Simulation summary

amorphous In-Zn oxide (In:Zn = 1:2), Zn atom (bonded to 4 O; 3.99 Å from the defect) at interstitial H (charge -1; as H on metal; nearest metals Zn at 1.7 Å, Zn at 2.0 Å, In at 2.0 Å, In at 2.8 Å and Zn at 3.3 Å) by LAK on r2SCAN geometries (remark: such values missed their lab check; a learned potential made the glass; it may ionize in a larger cell; usually not the lowest form at this charge; the sign means little, as η is near 1) → QCC C_Q for Zn-67 19.8 MHz
non-crystalline In-Zn oxide of metal composition In:Zn = 1:5, Zn atom (bonded to 4 O at 1.94 to 2.03 Å) (the highest in coupling of 3 such), defect-free, melt-quenched sample 6 by r²SCAN (remark: such values missed their lab check; a learned potential made the glass) → QCC C_Q for Zn-67 26.1 MHz, quadrupole asymmetry parameter η 0.62
amorphous In-Ga-Zn oxide (In:Ga:Zn = 4:1:1), Zn atom (bonded to 5 O; 3.38 Å from the defect) at interstitial H (charge +1; as a hydroxyl; nearest metals In at 2.5 Å, Zn at 2.5 Å, In at 2.6 Å, In at 2.8 Å and In at 3.0 Å) by r²SCAN (remark: such values missed their lab check; a learned potential made the glass) → QCC C_Q for Zn-67 -12.1 MHz, quadrupole asymmetry parameter η 0.85
amorphous In-Ga-Zn-O (In:Ga:Zn = 5:1:3), Zn atom (bonded to 4 O; 3.52 Å from the defect) at an O vacancy (charge 0; the missing O was bonded to 3 In and 1 Zn; nearest metals Zn at 1.7 Å, In at 2.0 Å, In at 2.2 Å, In at 2.8 Å and Zn at 3.0 Å) by LAK on r2SCAN geometries (remark: such values missed their lab check; a learned potential made the glass; it may ionize in a larger cell) → QCC C_Q for Zn-67 27.1 MHz
amorphous In-Ga-Zn-O (In:Ga:Zn = 1:3:2), Zn atom (bonded to 4 O; 2.66 Å from the defect) at interstitial H (charge -1; as a hydroxyl; nearest metals Zn at 2.6 Å, Zn at 2.7 Å, Ga at 2.7 Å, In at 2.8 Å and Ga at 2.9 Å) by r²SCAN (remark: such values missed their lab check; a learned potential made the glass; metals trap two of the electrons, and in HSE06 such forms are almost never as stable as charge +1) → QCC C_Q for Zn-67 19.7 MHz, quadrupole asymmetry parameter η 0.76
amorphous In-Ga-Zn-O (In:Ga:Zn = 5:1:6), Zn atom (bonded to 4 O at 1.96 to 2.12 Å), defect-free, melt-quenched sample 6 by HSE06 on r2SCAN geometries (remark: such values missed their lab check; a learned potential made the glass) → QCC C_Q for Zn-67 17.3 MHz
amorphous In-Zn oxide (In:Zn = 1:3), Zn atom (neighbours O at 1.95, 1.98 and 2.05 Å; H at 1.70 Å; nearest metal In at 3.03 Å; 1.7 Å from the defect) at an O vacancy holding one H (charge -1; as H on metal; the missing O was bonded to 1 In and 3 Zn; nearest metals Zn at 1.5 Å, Zn at 1.9 Å, In at 2.2 Å, Zn at 2.7 Å and Zn at 2.9 Å) by LAK on r2SCAN geometries (remark: such values missed their lab check; a learned potential made the glass; it may ionize in a larger cell; metals trap two of the electrons, and in HSE06 such forms are almost never as stable as charge +1) → QCC C_Q for Zn-67 27.7 MHz, quadrupole asymmetry parameter η 0.17
amorphous In-Ga-Zn-O (In:Ga:Zn = 1:1:2), Zn atom (bonded to 3 O; to 4 O without the defect; 2.51 Å from the defect) at an O vacancy holding one H (charge +1; as H on metal; the missing O was bonded to 1 Ga and 2 Zn; nearest metals Ga at 1.9 Å, Zn at 1.9 Å, Zn at 2.5 Å, Ga at 3.3 Å and Zn at 3.4 Å) by HSE06 on r2SCAN geometries (remark: such values missed their lab check; a learned potential made the glass) → QCC C_Q for Zn-67 52.4 MHz
non-crystalline Ga-Zn oxide of metal composition Ga:Zn = 1:1, Zn atom (with a share of the trapped electrons; neighbours O at 1.90 and 2.01 Å; nearest metal Zn at 2.38 Å; 1.88 Å from the defect) at an O vacancy (charge 0; the missing O was bonded to 4 Zn; nearest metals Zn at 1.8 Å, Zn at 1.8 Å, Zn at 1.9 Å, Zn at 3.0 Å and Ga at 3.3 Å) by HSE06 on r2SCAN geometries (remark: such values missed their lab check; a learned potential made the glass) → QCC C_Q for Zn-67 42.5 MHz, quadrupole asymmetry parameter η 0.71
amorphous In-Ga-Zn-O (In:Ga:Zn = 1:3:6), Zn atom (bonded to 4 O; 2.91 Å from the defect) at an O vacancy holding one H (charge +1; as H on metal; the missing O was bonded to 1 Ga and 3 Zn; nearest metals Zn at 1.8 Å, Zn at 1.8 Å, Zn at 2.7 Å, Zn at 2.9 Å and Ga at 2.9 Å) by LAK on r2SCAN geometries (remark: such values missed their lab check; a learned potential made the glass; includes a lasting rearrangement of the glass; the sign means little, as η is near 1) → QCC C_Q for Zn-67 -12.2 MHz
amorphous In-Ga-Zn-O (In:Ga:Zn = 2:1:3), Zn atom (bonded to 4 O; 2.57 Å from the defect) at an O vacancy (charge +2; the missing O was bonded to 2 In and 1 Zn; nearest metals Zn at 2.4 Å, Zn at 2.6 Å, In at 2.7 Å, In at 3.0 Å and In at 3.1 Å) by r²SCAN (remark: such values missed their lab check; a learned potential made the glass) → QCC C_Q for Zn-67 17.2 MHz, quadrupole asymmetry parameter η 0.22
non-crystalline In-Zn oxide of metal composition In:Zn = 5:1, Zn atom (bonded to 4 O; 2.70 Å from the defect) at an O vacancy holding one H (charge -1; as H on metal; the missing O was bonded to 3 In; nearest metals In at 1.7 Å, In at 1.9 Å, In at 2.3 Å, Zn at 3.0 Å and In at 3.8 Å) by r²SCAN (remark: such values missed their lab check; a learned potential made the glass; it may ionize in a larger cell; metals trap two of the electrons, and in HSE06 such forms are almost never as stable as charge +1) → QCC C_Q for Zn-67 -22.5 MHz, quadrupole asymmetry parameter η 0.27
non-crystalline Ga-Zn oxide of metal composition Ga:Zn = 1:2, Zn atom (bonded to 4 O and 1 H; to 4 O without the defect; 1.73 Å from the defect) at interstitial H (charge -1; as H on metal; nearest metals Zn at 1.6 Å, Zn at 1.7 Å, Zn at 2.0 Å, Zn at 2.7 Å and Zn at 3.4 Å) by HSE06 on r2SCAN geometries (remark: such values missed their lab check; a learned potential made the glass; usually not the lowest form at this charge) → QCC C_Q for Zn-67 -10.5 MHz
amorphous In-Ga-Zn-O (In:Ga:Zn = 10:1:1), Zn atom (bonded to 5 O at 2.02 to 2.27 Å), defect-free, melt-quenched sample 6 by r²SCAN (remark: such values missed their lab check; a learned potential made the glass) → QCC C_Q for Zn-67 16.7 MHz, quadrupole asymmetry parameter η 0.52
non-crystalline Ga-Zn oxide of metal composition Ga:Zn = 1:5, Zn atom (bonded to 4 O; 3.12 Å from the defect) at an O vacancy (charge 0; the missing O was bonded to 1 Ga and 3 Zn; nearest metals Ga at 1.5 Å, Zn at 1.6 Å, Zn at 2.7 Å, Zn at 2.8 Å and Zn at 3.1 Å) by LAK on r2SCAN geometries (remark: such values missed their lab check; a learned potential made the glass) → QCC C_Q for Zn-67 19.1 MHz
non-crystalline In-Zn oxide of metal composition In:Zn = 2:1, Zn atom (bonded to 5 O; 3.58 Å from the defect) at interstitial H (charge -1; as H on metal; nearest metals In at 1.9 Å, In at 1.9 Å, In at 2.5 Å, In at 3.1 Å and In at 3.4 Å) by r²SCAN (remark: such values missed their lab check; a learned potential made the glass; the structure isn't a minimum in HSE06; usually not the lowest form at this charge; includes a lasting rearrangement of the glass) → QCC C_Q for Zn-67 -17.0 MHz, quadrupole asymmetry parameter η 0.76